DFT results

formula  case  functional  remark  result
C on O's site with added H near the interface of amorphous Al2O3 on β-Ga2O3(-201)  β-Ga2O3, d = 3.4 Å from interface 1  HISS  one site in one model; the passivant doesn't stay bonded at the defect; includes a wider rearrangement of the stack; an unsure charge correction; the same calculation in HSE06 missed its lab check  (+5/+3) charge-state transition level above the valence-band edge of β-Ga2O3 3.01 eV
w-aluminum nitride  Ga substitutional on Al complexed with a Zr substitutional on Al, charge 0, spin 1/2, about Cs symmetry, nucleus: Al with 4 N at 1.87 to 1.92 Å, 3.0 Å from the atom with the most spin  HSE06  -  ²⁷Al nuclear quadrupole coupling constant (NQCC) -2.68 MHz; EFG asymmetry parameter η 0.48; site spin magnetisation (Voronoi-cell integration) 0.013 electrons; s contribution to the site's PAW-sphere spin magnetisation 0.003 electrons; atomic d spin population ρd (PAW sphere) 0.005 electrons
amorphous In-Ga-Zn oxide (In:Ga:Zn = 2:1:3)  O atom (bonded to 2 In and 2 Zn; 3.60 Å from the defect) at interstitial H (charge +1; as a hydroxyl; nearest metals Zn at 2.4 Å, Ga at 2.4 Å, In at 2.4 Å, Zn at 2.6 Å and In at 2.7 Å)  HSE06 on r2SCAN geometries  such values missed their lab check; a learned potential made the glass; includes a lasting rearrangement of the glass; the sign means little, as η is near 1  oxygen-17 quadrupolar coupling C_Q -1.80 MHz
pristine surface of amorphous Al2O3  surface Al atom (bonded to 3 O, and to Br of the adsorbate; 0.1 Å below the adsorbate-free surface's top heavy atom) beside reacted HBr (split into Br (on Al) and H (on O)), coverage 0.90 × 10¹⁴ cm⁻²  r2SCAN ΔSCF on r2SCAN+rVV10 geometries  its lab check passed, but had no case like this; one small patch, and a learned potential made the glass; other products may be lower  Al 2p3/2 binding energy shift relative to the substrate peak -0.10 eV; initial-state contribution to the substrate-referenced aluminum 2p3/2 binding-energy shift -0.26 eV; final-state (screening) contribution to the Al 2p3/2 binding energy shift from the substrate line 0.16 eV
the aqueous cleavage of the Si-O bond of Si(CH3)(OH)2-OSiH3 (a cluster model of a low-k organosilicate) by F⁻  4 further explicit waters, etchant at 1 mol/L, associative path  ωB97M-V/C-PCM//B3LYP-D4  this method missed its lab check  G_rel of the reactant complex (RC) at 25 °C, with the infinitely separated reactants set to zero 9.1 kJ/mol; Gibbs free energy change at 25 °C from the separated reactants to transition state 1 (Si-F bond-forming step) 44.3 kJ/mol; ΔGIM relative to the sum of the isolated reactants (adduct intermediate, T = 25 °C) 38.9 kJ/mol; ΔG‡(TS2) with respect to the separated reactants for Si–O bond scission at 25 °C 57.8 kJ/mol; product-complex free energy at 25 °C, referenced to the free reactants 23.5 kJ/mol
P-4m2 phase of Si3Ge with beryllium substituted for 6.25% of its germanium atoms (7.5×10²⁰ dopants per cm³)  ordered-alloy model without spin-orbit coupling, periodic arrangement of neutral dopant atoms, undoped bulk r2SCAN cell dimensions  TASK on r2SCAN geometries  not checked against measurements  distance of EF below the VB edge 0.455 eV; conduction band edge energy measured from the Fermi level 1.132 eV
reaction Rh(CH3C(O)CHC(CH2)O)(acac)2* → Rh(acac)2* + CH3C(O)CHC(CH2)O* on Rh(111) precovered with 23.5 B per nm²  1.57 nm² cell, acac: acetylacetonate  optB88-vdW//rev-vdW-DF2  the same calculation in rev-vdW-DF2 missed its lab check on clean surfaces' barriers; the layer has a lower arrangement that the search missed; the surface itself rearranges; counts from the reactant's rearranged layer; the search may have missed a lower arrangement of the layer; it binds differently on the clean surface; the clean surface's cell may differ in width  ETS(covered) − ETS(clean), both relative to the gas phase -1.40 eV
an O vacancy with added 2 F near the interface of SiO2 on the polar faces of 4H-SiC  5.0 Å into the amorphous SiO2 from interface 1, the Si face, (0001), of 4H-SiC against SiO2  r2SCAN  one site in one model; not checked against measurements  passivation reaction energy Er w.r.t. F2 molecules, with the Fermi energy at the centre of the 4H-SiC band gap (negative values exothermic) -9.98 eV; passivation reaction energy (negative if exothermic) from 2 HF, releasing H2 (Fermi level at mid-gap of 4H-SiC) -4.35 eV